First-principles data

With PBE, we obtain for SrRuO₃ (I4/mcm) (biaxial ε∥ = -2.4%, (001) plane) a lattice parameter along the a axis of 5.421 Å, a lattice parameter c of 8.202 Å, a mass density of 6.523 g/cm^3, an average nearest-neighbor distance of 2.095 Å, a distance from strontium to the closest atom in its first coordination shell of 2.544 Å and a longest Sr bond length in the first coordination shell of 3.102 Å. Experiment gives unstrained SrRuO3 (orthorhombic, Pnma) a density of 6.484 g/cm³.
With PBE, we obtain for PtFeCo3Ni3 (P4mm) (-1.5% biaxial strain in the (001) plane) a lattice parameter along the a axis of 3.540 Å, a lattice parameter c of 7.359 Å, a mass density of 10.87 g/cm^3, an average nearest-neighbor distance of 2.501 Å, a distance from nickel to the closest atom in its first coordination shell of 2.497 Å and a longest Ni bond length in the first coordination shell of 2.620 Å.
With PBEsol, we obtain for CdZnO2 (R3m) a lattice parameter along the a axis of 3.366 Å, a lattice parameter c of 17.02 Å, a mass density of 6.258 g/cm^3, an average nearest-neighbor distance of 2.018 Å, a distance from zinc to the closest atom in its first coordination shell of 1.937 Å and a longest Zn bond length in the first coordination shell of 2.032 Å.
With PBE, we obtain for Ge₃Si₁₃ (Cm) (biaxial ε∥ = -0.8%, (001) plane) a lattice parameter along the a axis of 12.85 Å, a b lattice parameter of 3.878 Å, a lattice parameter c of 13.58 Å, a mass density of 2.903 g/cm^3, an average nearest-neighbor distance of 2.368 Å and a distance from germanium to the closest atom in its first coordination shell of 2.404 Å.